r2SCAN+rVV10 run on SrLaTe2 in R-3m finished: ratio of the second-greatest to the greatest of the three principal plasma energies = 1, share of sunlight that a flat surface absorbs = 68 %, transmittance of daylight through a film 10 nm thick = 83 %, plasmonic quality −ε1/ε2 at 1064 nm = 1.40, reflectance at 1064 nm = 60 %, contrast of the reflectance between polarisations at 1064 nm = 1 points
DFT-r2SCAN run on FeCoSi in Pnma finished: ratio of the second-greatest to the greatest of the three principal plasma energies = 1, share of sunlight that a flat surface absorbs = 42 %, transmittance of daylight through a film 10 nm thick = 29 %, plasmonic quality −ε1/ε2 at 633 nm = 0.06, reflectance at 633 nm = 52 %, contrast of the reflectance between polarisations at 633 nm = 1 points
DFT-r2SCAN run on Ni6ZnSn in P-6m2 finished: ratio of the second-greatest to the greatest of the three principal plasma energies = 0.66, share of sunlight that a flat surface absorbs = 34 %, transmittance of daylight through a film 10 nm thick = 24 %, plasmonic quality −ε1/ε2 at 633 nm = 0.43, reflectance at 633 nm = 65 %, contrast of the reflectance between polarisations at 633 nm = 5 points
DFT-r2SCAN run on Sr3Ga4 in Immm finished: ratio of the second-greatest to the greatest of the three principal plasma energies = 0.84, share of sunlight that a flat surface absorbs = 53 %, transmittance of daylight through a film 200 nm thick = 0.00 %, plasmonic quality −ε1/ε2 at 555 nm = 0.07, reflectance at 555 nm = 47 %, contrast of the reflectance between polarisations at 555 nm = 19 points
DFT-r2SCAN run on TiW in Cmmm finished: ratio of the second-greatest to the greatest of the three principal plasma energies = 0.97, share of sunlight that a flat surface absorbs = 36 %, transmittance of daylight through a film 200 nm thick = 0.00 %, plasmonic quality −ε1/ε2 at 555 nm = 0.07, reflectance at 555 nm = 51 %, contrast of the reflectance between polarisations at 555 nm = 5 points
DFT-r2SCAN run on LaPdCuSi2 in I-4m2 finished: ratio of the second-greatest to the greatest of the three principal plasma energies = 0.80, share of sunlight that a flat surface absorbs = 45 %, transmittance of daylight through a film 200 nm thick = 0.00 %, plasmonic quality −ε1/ε2 at 555 nm = 0.00, reflectance at 555 nm = 43 %, contrast of the reflectance between polarisations at 555 nm = 2 points
DFT-r2SCAN run on ditungsten carbide (W2C) in P-31m finished: ratio of the second-greatest to the greatest of the three principal plasma energies = 0.97, share of sunlight that a flat surface absorbs = 39 %, transmittance of daylight through a film 10 nm thick = 22 %, plasmonic quality −ε1/ε2 at 633 nm = 0.00, reflectance at 633 nm = 52 %, contrast of the reflectance between polarisations at 633 nm = 1 points
DFT-r2SCAN run on FeCo6 in C2/m finished: ratio of the second-greatest to the greatest of the three principal plasma energies = 0.99, share of sunlight that a flat surface absorbs = 30 %, transmittance of daylight through a film 10 nm thick = 29 %, plasmonic quality −ε1/ε2 at 633 nm = 0.17, reflectance at 633 nm = 48 %, contrast of the reflectance between polarisations at 633 nm = 2 points
DFT-r2SCAN run on ordered CoGe0.5Si0.5 in P21 (remark: only rough, in a semimetal) finished: ratio of the second-greatest to the greatest of the three principal plasma energies = 1
DFT-r2SCAN run on HfNb5C5 in C2/m finished: ratio of the second-greatest to the greatest of the three principal plasma energies = 0.97, share of sunlight that a flat surface absorbs = 46 %, transmittance of daylight through a film 10 nm thick = 22 %, plasmonic quality −ε1/ε2 at 633 nm = 0.00, reflectance at 633 nm = 52 %, contrast of the reflectance between polarisations at 633 nm = 4 points
DFT-r2SCAN run on orthorhombic MnFeP in Pnma finished: ratio of the second-greatest to the greatest of the three principal plasma energies = 0.79, share of sunlight that a flat surface absorbs = 46 %, transmittance of daylight through a film 200 nm thick = 0.00 %, plasmonic quality −ε1/ε2 at 555 nm = 0.00, reflectance at 555 nm = 55 %, contrast of the reflectance between polarisations at 555 nm = 5 points
DFT-r2SCAN run on ZrNb2C in Cmmm finished: ratio of the second-greatest to the greatest of the three principal plasma energies = 0.76, share of sunlight that a flat surface absorbs = 42 %, transmittance of daylight through a film 200 nm thick = 0.00 %, plasmonic quality −ε1/ε2 at 555 nm = 0.00, reflectance at 555 nm = 53 %, contrast of the reflectance between polarisations at 555 nm = 8 points